Crystal & Space group & Case & Theory & Result & expt. \\
\hline
orthorhombic WCoP & Pnma, No. 62 & biaxially strained by +3% in the (001) plane & DFT (PBE) & lattice constant a 5.962 Å; lattice constant b 3.866 Å; lattice constant c 6.593 Å; density 11.96 g/cm³; mean distance to the nearest neighbour 2.252 Å; shortest distance from W to its first shell of neighbours 2.365 Å & - \\
27R-SiC & - & biaxially strained by -1.2% in the (0001) plane & DFT (PBEsol) & lattice constant a 3.043 Å; lattice constant c 68.21 Å; density 3.286 g/cm³; mean distance to the nearest neighbour 1.869 Å; shortest distance from C to its first shell of neighbours 1.868 Å; longest distance from C to its first shell of neighbours 1.892 Å & unstrained SiC (27R, R3m): a = 3.08, c = 68 Å, density = 3.21 g/cm³ \\
orthorhombic NiPtGeSi & Pmn21, No. 31 & +0.8% strain applied along the [001] axis & DFT (PBEsol) & lattice constant a 3.484 Å; lattice constant b 5.502 Å; lattice constant c 5.895 Å; density 10.42 g/cm³; mean distance to the nearest neighbour 2.401 Å; shortest distance from Ge to its first shell of neighbours 2.428 Å & - \\
trigonal Ga2Zn2Te5 & P-3m1, No. 164 & - & PBE+D3(BJ) & lattice constant a 4.046 Å; lattice constant c 15.52 Å; density 6.854 g/cm³; mean distance to the nearest neighbour 2.799 Å & - \\